Calculated properties

* Ta3W2C5 in Immm, (010) surface, 4.4 Å film: r2SCAN+D3(BJ) work function 3.54 eV
* Ta2RuSi2 in C2/m, neutral Si vacancy, 30-atom cell, chemical potentials of the pure elements: MACE-MPA-0 (machine-learned potential) defect formation energy 2.14 eV
* IrAl3 in P6_3/mmc, Li replacing Ir, Li doping level: 25%: hybrid DFT (HSE06) density of states within about 0.4 eV of the Fermi level 0.214 states/eV per atom
* Hf3Pd3Bi2Sb in P-6: N12 density of states within about 0.4 eV of the Fermi level 0.625 states/eV per atom
* MgIn2Bi in P4/mmm, Ge substituting for In, 1 in 16: hybrid DFT (HSE06) (remark: doubtful) density of states within about 0.4 eV of the Fermi level 0.382 states/eV per atom
* Pd3Tl2Se2 in R-3m: PET-OMAD-S (machine-learned potential) shear modulus (Hill average) 19.93 GPa, Young's modulus (Hill average) 53.99 GPa, elastic constant C11 93.64 GPa, elastic constant C12 61.29 GPa, elastic constant C13 42.58 GPa, elastic constant C33 83.13 GPa
* RhNiSi4 in R-3m: hybrid DFT (HSE06) density of states within about 0.2 eV of the Fermi level 0.148 states/eV per atom
* Heusler ScPd2Sn in Fm-3m, (110) surface, 6.9 Å film: r2SCAN+SOC density of states within about 0.2 eV of the Fermi level 0.448 states/eV per atom
* Ti3AgS6 in R-3, (11-20) surface, 11.7 Å film: BEEF-vdW density of states within about 0.2 eV of the Fermi level 0.428 states/eV per atom
* VNiGe in P21/m, (001) surface, 6.7 Å film: PET-OMat-S (machine-learned potential) surface energy 1.20 J/m²
* KBaHgSb in F-43m: hybrid DFT (HSE06) calculated band gap 1.27 eV
* W3Al8 in C2/m, (100) slab, film 4.5 angstroms in thickness: hybrid DFT (HSE06) (remark: doubtful: it includes the strain energy of another functional's geometry) surface energy 2.32 J/m²
* Cd2CuP2O8 in P-1, (001) slab, film 13.0 angstroms in thickness: HISS calculated band gap 5.00 eV
* CaIn3 in P6_3/mmc: HSE12s density of states within about 0.4 eV of the Fermi level 0.457 states/eV per atom
* NbMoS3Se in Pm, sheet, layer count 4: r2SCAN+D3(BJ) mean distance to the nearest neighbour 2.441 Å, height between the outermost atoms 21.57 Å, mean spacing of the layers 6.109 Å
* ordered Cd0.8Hg0.2O in I4/m: r2SCAN+rVV10 density of states within about 0.2 eV of the Fermi level 0.141 states/eV per atom